DFT results

With r²SCAN, we obtain for RbBi₂F₇ (space group Cmmm, orthorhombic) a mass per unit volume of 5.54 g cm⁻³ and an E_coh per atom of 3.83 eV atom⁻¹. With r²SCAN, we obtain for PbBiO₂I (space group Cmcm, orthorhombic) a mass per unit volume of 8.35 g cm⁻³, an energy relative to competing phases of -49 meV atom⁻¹ and an E_coh per atom of 3.63 eV atom⁻¹. Calculations on MnAlCl5 (space group C2/c) with r²SCAN+U yield a mass per unit volume of 2.27 g cm⁻³ and an energy relative to competing phases of 20 meV atom⁻¹. Calculations on VF₃ (space group P6/mmm, hexagonal) with r²SCAN+U yield a mass per unit volume of 2.86 g cm⁻³ and an energy relative to competing phases of 15 meV atom⁻¹. When VF3 (R-3c) is measured, the density is 3.363 g/cm³ (292 K). Calculations on Pt₂HgPo₃ (space group P3̄m1, trigonal) with r²SCAN+rVV10 yield a mass per unit volume of 12.70 g cm⁻³, an energy relative to competing phases of 8 meV atom⁻¹, an E_coh per atom of 3.63 eV atom⁻¹ and a density of states at the Fermi level of 0.22 per eV per atom. Calculations on Sr₂MgUO₆ (space group P2₁/c, monoclinic) with r²SCAN yield a mass per unit volume of 6.42 g cm⁻³, an energy relative to competing phases of 9 meV atom⁻¹ and an E_coh per atom of 6.09 eV atom⁻¹. Calculations on Co₃Hf₃SbTe₃ (space group R3m, rhombohedral) with r²SCAN+rVV10 yield a mass per unit volume of 9.57 g cm⁻³, an energy relative to competing phases of 143 meV atom⁻¹, an E_coh per atom of 5.09 eV atom⁻¹ and a density of states at the Fermi level of 0.05 per eV per atom. Calculations on ZnHf(BO₃)₂ (space group P3̄1c, trigonal) with GGA-PBE yield a mass per unit volume of 5.89 g cm⁻³ and an E_coh per atom of 6.37 eV atom⁻¹. With r²SCAN+U, we obtain for KU₄O₉(OH)₃ (space group R3, rhombohedral) a mass per unit volume of 6.79 g cm⁻³. Calculations on RbPdAuS2 (space group Fddd) (no spin) with r²SCAN+rVV10 yield a mass per unit volume of 6.13 g cm⁻³ and an E_coh per atom of 3.75 eV atom⁻¹. With r²SCAN+U+rVV10, we obtain for KCrPO4 (space group Fdd2) a mass per unit volume of 3.55 g cm⁻³. Calculations on CeCuGa (space group Pnma, orthorhombic) with r²SCAN yield a mass per unit volume of 7.58 g cm⁻³, an energy relative to competing phases of -32 meV atom⁻¹, an E_coh per atom of 4.04 eV atom⁻¹ and a density of states at the Fermi level of 1.04 per eV per atom.